{"formula": "HfSn3S3Se5", "sg": "P3m1", "case": "+0.5% uniaxial strain along [11-20]", "xc": "LDA", "ΔE vs. the undeformed cell [meV/atom]": 0.185, "applied uniaxial stress (σ > 0 for tension) [GPa]": 0.538}
{"formula": "ordered Cs1.5K0.5AuAs0.5P0.5", "sg": "Pm", "case": "+2% biaxial strain in the (001) plane", "xc": "GGA-PBEsol", "ΔE vs. the undeformed cell [meV/atom]": 1.243, "average of the two in-plane principal stresses (tension taken as positive) [GPa]": 0.285}
{"formula": "ordered Sr0.2Ca0.8O", "sg": "C2/m", "case": "+1.6% biaxial strain in the (001) plane, other dimensions held", "xc": "r²SCAN", "remark": "doubtful: two programs disagree under PBEsol", "ΔE vs. the undeformed cell [meV/atom]": 5.984}
{"formula": "rock-salt CdS", "sg": "Fm-3m", "case": "-1% biaxial strain in the (001) plane", "xc": "AM05", "ΔE vs. the undeformed cell [meV/atom]": 2.135, "average of the two in-plane principal stresses (tension taken as positive) [GPa]": -1.767}